Computed values

Q: What does DFT (PBEsol) give for a (100) slab of Si2CGe (Pmn2_1) (6.8 Å slab)?
A: The mean nearest-neighbor separation is 1.975 Å, the film thickness (nucleus to nucleus) is 6.186 Å and the minimum distance between any two atoms is 1.803 Å.